## hexagonal Sr3RhN3 (space group P63/m), In incorporated on the Rh sublattice, 1 out of 4
r2SCAN meta-GGA results
density of states within about 0.4 eV of the Fermi energy: 0.570 states/eV per atom

## Cd2Sn2P3Sb (space group C2)
HSEsol results
theoretical widest gap in the density of states around E_F: 0.828 eV
theoretical gap between the highest occupied and lowest unoccupied levels: 0.828 eV

## B2 TiRu (space group Pm-3m), Y incorporated on the Ru sublattice, 1 out of 16
r2SCAN meta-GGA results
density of states within about 0.4 eV of the Fermi energy: 0.446 states/eV per atom

## monoclinic FePSe (001) surface (space group P21/c), 7.9 Å thick film
TM results
work function Φ: 4.89 eV

## eta-TiNi3 (space group P63/mmc), (0001) surface, 14.4 Å film
DFT-LDA results
remark: doubtful: it includes the strain energy of another functional's geometry
surface formation energy: 2.66 J m⁻²

## monoclinic La3Pt4Ge2 (space group C2/m)
PET-OMat-S (machine-learned potential) results
formation energy from the elements: -1.08 eV atom⁻¹

## CaNiGa4 (space group Pmma)
SOGGA results
density of states within about 0.4 eV of the Fermi energy: 0.319 states/eV per atom

## hexagonal CoNiAs (10-10) surface (space group P-62m), 15.6 Å thick film
r2SCAN meta-GGA results
theoretical E_g: 0.00 eV

## tetragonal CeIr2Sn2 (space group P4/nmm)
HISS results
magnetization M: 0.21 μB/atom

## tetragonal NaMnBi (space group P4/nmm), Sn incorporated on the Bi sublattice, 1 out of 8
DFT (PBEsol) results
remark: doubtful
total spin magnetic moment of the cell: 0.118 μB
maximum local spin moment: 3.803 μB

## ZrAuAl2 (space group Cmcm), (001) surface, 13.4 Å film
DFT (PBEsol) results
density of states within about 0.2 eV of the Fermi energy: 0.691 states/eV per atom

## orthorhombic LaZr2Sn (001) surface (space group Cmcm), 4.4 Å thick film
AM05 results
remark: doubtful: it includes the strain energy of another functional's geometry
surface formation energy: 1.39 J m⁻²

## triclinic W2O3I4 (space group P-1), Se incorporated on the I sublattice (site 3 of 3), 1 out of 16
r2SCAN+rVV10 results
length of lattice vector a: 7.478 angstrom
lattice constant b: 8.388 angstrom
mean shortest interatomic distance from the doping site: 2.301 angstrom
relative change in mean atomic volume: -0.920 %

## orthorhombic MgGeN2 (space group Pna21), Cd substituting for Ge, 1 in 8
rSCAN results
total spin magnetic moment of the cell: 2 μB
maximum local spin moment: 0.396 μB

## rhombohedral Cd3InGaO6 (space group R3m), N incorporated on the O sublattice (site 5 of 6), 4.17% N doping
DFT-LDA results
total spin magnetic moment of the cell: 1.073 μB
maximum local spin moment: 0.580 μB

## monoclinic CrFe2Pd8 (space group C2/m)
r2SCAN+rVV10 results
remark: not the ground state
density of states within about 0.4 eV of the Fermi energy: 0.824 states/eV per atom
spin polarisation in the vicinity of the Fermi level: -6.77 %
maximum local spin moment: 3.545 μB

## orthorhombic Ag2GeSbS4 (space group Pmn21)
DFT (PBEsol) results
lowest zone-centre optic mode frequency (negative when imaginary): 39.56 1/cm

## monoclinic ZrTiTe3 (010) surface (space group P21/m), 5.7 Å thick film
r2SCAN meta-GGA results
remark: doubtful: the gap is so narrow that the bands may be crossed or inverted
theoretical direct gap E_g,dir: 0.156 eV

## Ba5Bi2O2 (space group C2/m), (110) surface, 10.3 Å film
HSE12 results
remark: doubtful: it includes the strain energy of another functional's geometry
surface formation energy: 0.37 J m⁻²

## monoclinic YHOSe (110) surface (space group P21/m), 12.5 Å thick film
HSE06 hybrid DFT results
theoretical direct gap E_g,dir: 2.669 eV

## Nb2S (space group C2/m)
r2SCAN meta-GGA results
formation energy from the elements: -0.80 eV atom⁻¹

## trigonal Pd25Ge9 (space group P-3), Al incorporated on the Ge sublattice (8-fold site), 1 out of 9
DFT (PBEsol) results
density of states within about 0.4 eV of the Fermi energy: 0.444 states/eV per atom

## YIr3 (space group C2/m)
PET-OMAD-S (machine-learned potential) results
formation energy from the elements: -0.55 eV atom⁻¹

## tetragonal Rb2VF2Br4 (101) surface (space group I4/mmm), 11.6 Å thick film
HSE06 hybrid DFT results
remark: doubtful: the step to a band edge, which was taken from another method's bands, may not hold here
ionisation energy: 6.90 eV